First-principles data

HSE06@PBE gives a two-dimensional structure of Sb2SeTe2 (uniaxially strained by +1% along a shortest lattice vector) an ionization potential of 5.22 eV.
GFN1-xTB (tight binding) predicts that B2NP (space group R3m, no. 160) (+0.8% [0001] uniaxial strain) has a lowest optical phonon frequency at Γ (imaginary shown as negative) of 282.9 1/cm.
MACE-MPA-0 (machine-learned potential) gives ScGaAl2O6 (space group Cm, no. 8) a formation energy per atom of -2.90 eV/atom.
GGA-PBEsol predicts that MnVAs2Br2 (space group Pm, no. 6) has a maximum atom-resolved spin moment of 2.953 Bohr magnetons.